Calculated properties

When Ge-site Bi in Na2BeGeSe4 (I-4) (1 in 4) is calculated with r2SCAN, the substitution energy E_sub is 1.33 eV.
When a (110)-oriented slab of Ca4ZrPd5 (about 10 Å thick ({110} on the underlying cubic axes)) is calculated with PBEsol, the computed energy band gap is 0.00 eV.
We ran HISS on a (101) film of TaAu (about 12 Å thick ({111} on the underlying cubic axes), with Nb for the outermost Ta) and found that its computed energy band gap is 0.00 eV.
When a neutral Ag monovacancy (4-fold site) in BaAg2GaGe (P4/nmm) (30-atom cell, from the pure elements) is calculated with HSE06 (remark: doubtful: it includes the strain energy of another functional's geometry), the energy of formation is 1.08 eV.
We ran r2SCAN+SOC on W-site Bi (next to 1 C and 5 N) in NbW3CN3 (Cm) (1 in 9) (remark: doubtful: it includes the strain energy of another functional's geometry) and found that its substitution energy E_sub is 5.36 eV.
We ran HSE06 on the (001) surface of Ta6W5Ru (Immm) (6.8 Å film) and found that its work function is 4.94 eV.
When a (0001) slab of Ba3CrN3 (P63/m) (8.1 Å film) is calculated with r2SCAN, the γ_surf is 0.63 J/m^2.
When In substituting for Fe in FeSi (Pm-3m) (1 in 16) is calculated with PBEsol, the substitution energy E_sub is 6.41 eV.
When a neutral C interstitial in Ca9Bi3N2 (P-3m1) (28-atom cell) is calculated with LDA, the DOS near E_F (about ±0.4 eV) is 0.199 states/eV per atom.
We ran r2SCAN on the (11-20) surface of Zr2S (P-3m1) (14.1 Å film) and found that its γ_surf is 1.74 J/m^2.
When a (100) slab of CaTi2Ir2 (I4/mmm) (4.2 Å film) is calculated with HSEsol+SOC, the DOS near E_F (about ±0.2 eV) is 0.480 states/eV per atom.
When a (10-11) slab of Ti2Se3 (R-3c) (10.3 Å film) is calculated with r2SCAN+D3(BJ)-ATM, the ionization potential (IP) is 5.08 eV.
When Al-site Bi (next to 6 Al and 8 Ru) in Ru2Al3 (I4/mmm) (1 in 15) is calculated with r2SCAN, the substitution energy E_sub is 3.01 eV.
We ran r2SCAN on a (010) slab of CaRhBi (Pnma) (7.0 Å film) and found that its avg. NN distance r_NN is 2.773 Å, its slab thickness d between the centres of the outermost atoms is 4.957 Å and its closest atom–atom distance is 2.666 Å.
We ran HSE06 on a (11-20) slab of RhCu3Al6 (P3m1) (8.3 Å film) and found that its work function is 4.66 eV.
When In-site Zn (site 2 of 6) in In6Se5S (P3m1) (1 in 18) is calculated with r2SCAN+D3(BJ), the substitution energy E_sub is 0.89 eV.